Calculated properties

At the ωB97M-V/SMD//B3LYP-D4 level, the third intermediate (INT3) in the aqueous cleavage of the Ta-O bond of TaO(OH)2-OTaO(OH)2, a cluster model of Ta2O5, by the HF2⁻ anion (6 further explicit waters, etchant at 1 mol/L, a path on which the metal first binds the new group; at this point: with the bond whole and a new group other than water on the metal) shows a WBI(Ta–O_leaving) of 0.46, an IAO partial charge of the central Ta of 1.97 e and a partial charge on the leaving oxygen from intrinsic atomic orbital analysis of -0.82 e.

At the HSE level, V_Ga near the interface of SiO2 on polar GaN surfaces (5.9 Å inside GaN from its Ga-polar (0001) interface with SiO2 (interface 1), bonded to 4 N) (remark: one site in one model; not converged with the cell's size; an unsure charge correction; this method missed its lab check) shows a -1/-2 CTL relative to the GaN VBM of 1.66 eV, a (-1/-2) charge transition level below the CBM of GaN of 1.55 eV, an ε(-1/-2) − E_VBM, a-SiO2 of 2.68 eV, a depth of the (-1/-2) defect level below the conduction band edge of amorphous SiO2 of 4.79 eV, a -2/-3 CTL relative to the GaN VBM of 2.09 eV and a (-2/-3) charge transition level below the CBM of GaN of 1.12 eV.

According to transition-state theory on PBEsol, a single Bi atom adsorbed at the B step edge (triangular microfacet) of Hf(0001) (remark: the same calculation in r2SCAN+rVV10 missed its lab check on barriers; the prefactor is assumed, and may be tenfold off) has a per-path rate constant for interlayer exchange down the step at 25 °C of 7.4e+08 s⁻¹, a per-path rate constant for interlayer exchange down the step at 100 °C of 3.2e+09 s⁻¹, a per-path rate constant for interlayer exchange down the step at 250 °C of 1.7e+10 s⁻¹ and a per-path rate constant for interlayer exchange down the step at 400 °C of 4.2e+10 s⁻¹.

According to RPBE on r2SCAN geometries, vacancy-mediated Pt diffusion in niobium trialuminide (space group I4/mmm) (occupying the Al lattice site, associated with a missing Al atom) (remark: not checked against measurements) has an impurity–vacancy binding energy (positive if attractive) of -0.22 eV.

At the CCSD(T)//ωB97X-D3(BJ) level, the gas-phase dissociative electron attachment e⁻ + Rh(acac) → Rh + acac⁻ (acac: acetylacetonato) (remark: not checked against measurements; a ground state's spin is unsure; an atom's spin-orbit lowering may be too small) shows a thermochemical threshold at 0 K of 0.60 eV.

According to LDA, Hf0.5Zr0.5O2:Al,P (6.25 and 6.25 cat%, respectively) in the monoclinic P21/c phase (cell and ions relaxed to zero stress, single Hf14Zr14Al2P2O64 SQS cell) (remark: not checked against measurements; a more distorted form of the stress-free monoclinic phase is lower) has an orientationally averaged ε_∞ of 4.88.

According to GGA-PBEsol, the band of the antisymmetric Si-O stretch of O bonded to two Al and Si (mixed with the rock of CH3 bonded to Si; one mode per cell) at the reacting site after the step O-H* + O-SiMe2(NMe2)* → (O)2SiMe2* + HNMe2 (earlier: SiMe2(NMe2)2 binds at O-H and loses NMe2 as HNMe2) on OH-terminated α-Al2O3(0001) with 15.3 bridging OH nm⁻² (1.4 nm² surface cell) (remark: not checked against measurements; the product may have lower forms; rough, from few k-points) has an IR intensity per cell summed over both in-plane directions of 380 km/mol.

According to LDA, Sr-doped polar orthorhombic (Pca2_1) ZrO2 with Sr on 3.12% of cation sites, compensating vacancies on 1.56% and uncompensated vacancies on 3.12% of the O sites (cell and ions relaxed to zero stress, single Zr31SrO61 SQS cell) (remark: not checked against measurements) has a calculated electronic band gap (counting any defect levels) of 1.19 eV.

At the BEEF-vdW on rev-vdW-DF2 geometries level, an ordered monolayer of the amine C6H7N (R-NH2 → RNH2*, R = phenyl) on bare w-ZnO(10-10) (packing density 3.98 molecules/nm², 2 per supercell) (remark: not checked against measurements) shows a ΔE_rxn per molecule (vs uncoated surface + gas, negative if favourable) of -1.25 eV.

According to r2SCAN+rVV10, the reaction Y* + 3 HCl(g) + N2H4(g) → Y vacancy holding 3 H + YCl3(N2H4)(g) at a top Y atom (originally bonded to 5 O) on bare bixbyite Y2O3(111) (1.94 nm² cell) (remark: not checked against measurements) has an overall reaction energy, normalized per atom removed of -1.76 eV.

At the HSE level, interstitial H paired with a Si vacancy defect in 4H-silicon carbide (lowest-energy configuration for each charge state) (remark: the spin is unsure; its two charges lie on unlike sites or axes; not checked against measurements) shows a transition level ε(-2/-1) measured from the VBM of 2.30 eV, a pressure coefficient of the energy separation from the VBM up to the (-1/-2) level of 6 meV/GPa and a pressure coefficient of the depth of the (-1/-2) charge transition level below the conduction band edge of -4 meV/GPa.

At the HSE06 on r2SCAN geometries level, a Zn atom (bonded to 4 O; 3.19 Å from the defect) at interstitial H (charge +1; as a hydroxyl; nearest metals Zn at 2.2 Å, Zn at 2.3 Å, Zn at 2.5 Å, Zn at 2.8 Å and Zn at 2.9 Å) in a-In-Zn-O (cation ratio In:Zn = 1:5) (remark: such values missed their lab check; a learned potential made the glass; the sign means little, as η is near 1) shows a ⁶⁷Zn quadrupolar coupling constant C_Q of -11.0 MHz.

According to r²SCAN, Sn segregant at the O-terminated Ir(111)/SiO2(0001) coincidence interface (SiO2 as α-quartz) (solute occupying an Ir site 0.7 Å from the interface plane, one per 0.83 nm², surface cells matched 13:4, rotated by 13.9°, SiO2 strained -0.4% and -0.4%) (remark: not checked against measurements; an idealized interface, with no sites tried inside the SiO2; the partner has distorted) has an energy change on moving the solute from a substitutional site in bulk Ir to the segregation site of -2.14 eV.

At the ωB97M-V/SMD//B3LYP-D4 level, the aqueous cleavage of the Si-O bond of Si(OH)3-OC2H5 (a cluster model of deposited SiO2) by water (associative pathway in pure water, 3 extra explicit H2O) (remark: this method missed its lab check) shows an electronic energy of the reactant complex relative to the isolated reactants of -44.6 kJ mol⁻¹, a relative electronic energy of TS1 (Si–O bond forming, separated reactants = 0) of 1.1 kJ mol⁻¹, an electronic energy change from the separated reactants to the first intermediate (adduct) of -3.2 kJ mol⁻¹, a ΔE(TS2, 2 H transfers) relative to separated reactants of 31.5 kJ mol⁻¹, an electronic energy of the second reaction intermediate (adduct) measured from the reactants at infinite separation of 24.1 kJ mol⁻¹ and an E(TS3) − E(separated reactants) for the step with 2 H transfers of 29.0 kJ mol⁻¹.

At the rev-vdW-DF2//r2SCAN+rVV10 level, adsorbed B2H6 on hydroxylated bixbyite-type In2O3(111), 3.4 bridging OH/nm² (associative (non-dissociative) adsorption at 0.56 nm⁻²) (remark: not checked against measurements; at best metastable, as a reacted form is lower in r2SCAN+rVV10) shows a ΔE_ads (negative means binding) of -0.38 eV.

At the r2SCAN+rVV10 level, the reaction ZnEt2 → ZnEt* + Et* (dissociative adsorption) on bare Ge(100), with buckled dimers (p(2×2)) (1.28 nm² cell) (remark: not checked against measurements) shows an adsorption energy before reaction (negative if bound) of -0.88 eV, a reaction energy from separated reactants to product of -2.33 eV and a reaction energy for the lowest-energy site found, from separated reactants to product of -2.41 eV.